[GGA-PBEsol] perovskite cell of 8 BaTiO3 units with 2 of its titanium atoms replaced by tin, one quasi-random cell, stress-free, space group Cm (remark: not checked against measurements): lowest Γ-point optical phonon frequency (40-atom cell, no LO-TO splitting) = 93 cm⁻¹, highest optic-mode wavenumber at the Brillouin-zone centre (cell of 40 atoms, LO–TO splitting omitted) = 769 cm⁻¹
[GGA-PBEsol] anatase TiO2 with 2 Al for Ti and 1 Mo for Ti in 16 formula units, lowest arrangement found, stress-free, space group P-4m2 (remark: not checked against measurements): lowest Γ-point optical phonon frequency (48-atom cell, no LO-TO splitting) = 72 cm⁻¹, highest optic-mode wavenumber at the Brillouin-zone centre (cell of 48 atoms, LO–TO splitting omitted) = 823 cm⁻¹
[GGA-PBEsol] rutile-type TiO2–SnO2 superlattice with (001) interfaces, 1 and 1 cation planes in turn, stress-free, space group Cmm2 (remark: not checked against measurements): lowest Γ-point optical phonon frequency (24-atom cell, no LO-TO splitting) = 52 cm⁻¹, highest optic-mode wavenumber at the Brillouin-zone centre (cell of 24 atoms, LO–TO splitting omitted) = 769 cm⁻¹
[GGA-PBEsol] TiO2 (anatase, 8 f.u.) with Ti partially replaced by 2 Sc and 2 Ta, lowest arrangement found, stress-free, space group P-1 (remark: not checked against measurements): lowest Γ-point optical phonon frequency (24-atom cell, no LO-TO splitting) = 51 cm⁻¹, highest optic-mode wavenumber at the Brillouin-zone centre (cell of 24 atoms, LO–TO splitting omitted) = 850 cm⁻¹
[GGA-PBEsol] perovskite SrTiO3:Bi,Li (1 Bi_Sr + 1 Li_Sr per 4 f.u.), lowest arrangement found, stress-free, space group Pm (remark: not checked against measurements): lowest Γ-point optical phonon frequency (20-atom cell, no LO-TO splitting) = 82 cm⁻¹, highest optic-mode wavenumber at the Brillouin-zone centre (cell of 20 atoms, LO–TO splitting omitted) = 810 cm⁻¹
[GGA-PBEsol] TiO2 in the rutile structure with Ti partially replaced by Ga and Sb (1 and 1, respectively, in 8 formula units), lowest arrangement found, stress-free, space group Imm2 (remark: not checked against measurements): lowest Γ-point optical phonon frequency (24-atom cell, no LO-TO splitting) = 36 cm⁻¹, highest optic-mode wavenumber at the Brillouin-zone centre (cell of 24 atoms, LO–TO splitting omitted) = 795 cm⁻¹
[GGA-PBEsol] perovskite cell of 8 SrTiO3 units with 2 of its strontium atoms replaced by calcium, one quasi-random cell, stress-free, space group Pmm2 (remark: not checked against measurements): lowest Γ-point optical phonon frequency (40-atom cell, no LO-TO splitting) = 51 cm⁻¹, highest optic-mode wavenumber at the Brillouin-zone centre (cell of 40 atoms, LO–TO splitting omitted) = 815 cm⁻¹
[GGA-PBEsol] perovskite SrTiO3 with 2 Gd substituting for Sr and 1 Sr vacancy per 4 formula units, lowest arrangement found, stress-free, space group Pm (remark: not checked against measurements): lowest Γ-point optical phonon frequency (19-atom cell, no LO-TO splitting) = 95 cm⁻¹, highest optic-mode wavenumber at the Brillouin-zone centre (cell of 19 atoms, LO–TO splitting omitted) = 813 cm⁻¹
[GGA-PBEsol] anatase-phase TiO2 with 2 La substituted for Ti and 2 Li inserted interstitially in a cell of 8 formula units, lowest arrangement found, stress-free, space group P-1 (remark: not checked against measurements; the anatase cell is partly reconstructed): lowest Γ-point optical phonon frequency (26-atom cell, no LO-TO splitting) = 50 cm⁻¹, highest optic-mode wavenumber at the Brillouin-zone centre (cell of 26 atoms, LO–TO splitting omitted) = 828 cm⁻¹
[GGA-PBEsol] anatase TiO2:Si (2 Si_Ti per 8 f.u.), one quasi-random cell, stress-free, space group C2/m (remark: not checked against measurements): lowest Γ-point optical phonon frequency (24-atom cell, no LO-TO splitting) = 66 cm⁻¹, highest optic-mode wavenumber at the Brillouin-zone centre (cell of 24 atoms, LO–TO splitting omitted) = 844 cm⁻¹
[GGA-PBEsol] rocksalt-structured MgO/BeO superlattice with (001) interfaces, 2 and 2 cation planes in turn, stress-free, space group P4/nmm (remark: not checked against measurements; the rock-salt cell is probably only metastable; the structure is a saddle, not a minimum; a negative frequency is imaginary): lowest Γ-point optical phonon frequency (16-atom cell, no LO-TO splitting) = -440 cm⁻¹, highest optic-mode wavenumber at the Brillouin-zone centre (cell of 16 atoms, LO–TO splitting omitted) = 910 cm⁻¹
[GGA-PBEsol] anatase TiO2 with 6 Hf for Ti in 8 formula units, one quasi-random cell, stress-free, space group C2/m (remark: not checked against measurements): lowest Γ-point optical phonon frequency (24-atom cell, no LO-TO splitting) = 36 cm⁻¹, highest optic-mode wavenumber at the Brillouin-zone centre (cell of 24 atoms, LO–TO splitting omitted) = 833 cm⁻¹
[GGA-PBEsol] anatase TiO2 with 2 La for Ti and 1 O vacancy in 12 formula units, lowest arrangement found, stress-free, space group P1 (remark: not checked against measurements; the anatase cell is partly reconstructed): lowest Γ-point optical phonon frequency (35-atom cell, no LO-TO splitting) = 56 cm⁻¹, highest optic-mode wavenumber at the Brillouin-zone centre (cell of 35 atoms, LO–TO splitting omitted) = 864 cm⁻¹
[GGA-PBEsol] rutile-structured TiO2 with Ti-site co-substitution of 1 Al and 1 V per 8-f.u. supercell, lowest arrangement found, stress-free, space group P1 (remark: not checked against measurements): lowest Γ-point optical phonon frequency (24-atom cell, no LO-TO splitting) = 95 cm⁻¹, highest optic-mode wavenumber at the Brillouin-zone centre (cell of 24 atoms, LO–TO splitting omitted) = 834 cm⁻¹
[GGA-PBEsol] rutile-type TiO2–SnO2 superlattice with (001) interfaces, 1 and 3 cation planes in turn, stress-free, space group Cmmm (remark: not checked against measurements): lowest Γ-point optical phonon frequency (24-atom cell, no LO-TO splitting) = 89 cm⁻¹, highest optic-mode wavenumber at the Brillouin-zone centre (cell of 24 atoms, LO–TO splitting omitted) = 744 cm⁻¹
[GGA-PBEsol] defective SrTiO3 in the perovskite structure with 1 O vacancy and 2 Ti-site Ga per 4 f.u., lowest arrangement found, stress-free, space group Amm2 (remark: not checked against measurements): lowest Γ-point optical phonon frequency (19-atom cell, no LO-TO splitting) = 34 cm⁻¹, highest optic-mode wavenumber at the Brillouin-zone centre (cell of 19 atoms, LO–TO splitting omitted) = 879 cm⁻¹
[GGA-PBEsol] Sr3Ti2O7:Ca (Ruddlesden-Popper structure, 1 Ca in place of Sr per 2 f.u.), stress-free, space group P1 (remark: not checked against measurements): lowest Γ-point optical phonon frequency (24-atom cell, no LO-TO splitting) = 75 cm⁻¹, highest optic-mode wavenumber at the Brillouin-zone centre (cell of 24 atoms, LO–TO splitting omitted) = 810 cm⁻¹
[GGA-PBEsol] (001)-oriented SrTiO3/SrHfO3 perovskite superlattice, 1 and 1 cation planes in turn, stress-free, space group Pc (remark: not checked against measurements; its symmetry isn't settled): lowest Γ-point optical phonon frequency (40-atom cell, no LO-TO splitting) = 24 cm⁻¹, highest optic-mode wavenumber at the Brillouin-zone centre (cell of 40 atoms, LO–TO splitting omitted) = 831 cm⁻¹
[GGA-PBEsol] perovskite BaTiO3 with 2 Y substituting for Ba and 1 Ba vacancy per 8 formula units, lowest arrangement found, stress-free, space group P4mm (remark: not checked against measurements; functionals give different forms of the perovskite cell): lowest Γ-point optical phonon frequency (39-atom cell, no LO-TO splitting) = 70 cm⁻¹, highest optic-mode wavenumber at the Brillouin-zone centre (cell of 39 atoms, LO–TO splitting omitted) = 809 cm⁻¹
[GGA-PBEsol] SrTiO3 perovskite containing 1 titanium vacancy and 2 oxygen vacancies per 8 formula units, lowest arrangement found, stress-free, space group P1 (remark: not checked against measurements): lowest Γ-point optical phonon frequency (37-atom cell, no LO-TO splitting) = 41 cm⁻¹, highest optic-mode wavenumber at the Brillouin-zone centre (cell of 37 atoms, LO–TO splitting omitted) = 856 cm⁻¹
[GGA-PBEsol] rutile-type TiO2–GeO2 superlattice with (100) interfaces, 7 and 1 cation planes in turn, stress-free, space group P2/m (remark: not checked against measurements): lowest Γ-point optical phonon frequency (48-atom cell, no LO-TO splitting) = 51 cm⁻¹, highest optic-mode wavenumber at the Brillouin-zone centre (cell of 48 atoms, LO–TO splitting omitted) = 798 cm⁻¹
[GGA-PBEsol] perovskite modification of SrTiO3, (001) film clamped to the lattice of CaRuO3, space group I4cm (remark: not checked against measurements): lowest Γ-point optical phonon frequency (20-atom cell, no LO-TO splitting) = 90 cm⁻¹, highest optic-mode wavenumber at the Brillouin-zone centre (cell of 20 atoms, LO–TO splitting omitted) = 838 cm⁻¹
[GGA-PBEsol] rutile TiO2 with 2 Ti replaced by Al and 1 oxygen vacancy in a supercell of 8 formula units, lowest arrangement found, (110) film at -2% biaxial strain, space group Cm (remark: not checked against measurements): lowest Γ-point optical phonon frequency (23-atom cell, no LO-TO splitting) = 89 cm⁻¹, highest optic-mode wavenumber at the Brillouin-zone centre (cell of 23 atoms, LO–TO splitting omitted) = 874 cm⁻¹
[GGA-PBEsol] Ruddlesden-Popper Sr2TiO4 with 4 Ba for Sr in 4 formula units, lowest arrangement found, stress-free, space group P4/nmm (remark: not checked against measurements): lowest Γ-point optical phonon frequency (28-atom cell, no LO-TO splitting) = 54 cm⁻¹, highest optic-mode wavenumber at the Brillouin-zone centre (cell of 28 atoms, LO–TO splitting omitted) = 765 cm⁻¹
[GGA-PBEsol] perovskite NaTaO3, (001) film at -2% biaxial strain, space group Pnma (remark: not checked against measurements): lowest Γ-point optical phonon frequency (20-atom cell, no LO-TO splitting) = 19 cm⁻¹, highest optic-mode wavenumber at the Brillouin-zone centre (cell of 20 atoms, LO–TO splitting omitted) = 955 cm⁻¹
[GGA-PBEsol] perovskite modification of PbTiO3, stress-free, space group P4mm (remark: not checked against measurements; functionals give different forms of the perovskite cell): lowest Γ-point optical phonon frequency (20-atom cell, no LO-TO splitting) = 51 cm⁻¹, highest optic-mode wavenumber at the Brillouin-zone centre (cell of 20 atoms, LO–TO splitting omitted) = 833 cm⁻¹
[GGA-PBEsol] rock-salt MgO, stress-free, space group Fm-3m (remark: not checked against measurements): lowest Γ-point optical phonon frequency (16-atom cell, no LO-TO splitting) = 273 cm⁻¹, highest optic-mode wavenumber at the Brillouin-zone centre (cell of 16 atoms, LO–TO splitting omitted) = 560 cm⁻¹
[GGA-PBEsol] perovskite cell of 4 SrTiO3 units with 3 of its strontium atoms replaced by barium, lowest arrangement found, (001) film at +1% biaxial strain, space group Pmm2 (remark: not checked against measurements; for one orientation of the dopants): lowest Γ-point optical phonon frequency (20-atom cell, no LO-TO splitting) = 77 cm⁻¹, highest optic-mode wavenumber at the Brillouin-zone centre (cell of 20 atoms, LO–TO splitting omitted) = 779 cm⁻¹
[GGA-PBEsol] NaCl-type MgO with 4 Be substituted for Mg per 16 formula units, one quasi-random cell, (111) film at +2% biaxial strain, space group P1 (remark: not checked against measurements; for one orientation of the dopants): lowest Γ-point optical phonon frequency (32-atom cell, no LO-TO splitting) = 162 cm⁻¹, highest optic-mode wavenumber at the Brillouin-zone centre (cell of 32 atoms, LO–TO splitting omitted) = 946 cm⁻¹
[GGA-PBEsol] Ruddlesden-Popper phase Ca4Ti3O10, stress-free, space group P21/c (remark: not checked against measurements; the Ruddlesden-Popper cell can't hold tilts that may lower it): lowest Γ-point optical phonon frequency (34-atom cell, no LO-TO splitting) = 61 cm⁻¹, highest optic-mode wavenumber at the Brillouin-zone centre (cell of 34 atoms, LO–TO splitting omitted) = 792 cm⁻¹
[GGA-PBEsol] perovskite cell of 4 SrTiO3 units with 1 of its titanium atoms replaced by cerium, stress-free, space group P1 (remark: not checked against measurements): lowest Γ-point optical phonon frequency (20-atom cell, no LO-TO splitting) = 61 cm⁻¹, highest optic-mode wavenumber at the Brillouin-zone centre (cell of 20 atoms, LO–TO splitting omitted) = 778 cm⁻¹
[GGA-PBEsol] 8-formula-unit anatase TiO2 cell containing 1 Zn_Ti and 2 F_O, lowest arrangement found, stress-free, space group P-42m (remark: not checked against measurements): lowest Γ-point optical phonon frequency (24-atom cell, no LO-TO splitting) = 63 cm⁻¹, highest optic-mode wavenumber at the Brillouin-zone centre (cell of 24 atoms, LO–TO splitting omitted) = 851 cm⁻¹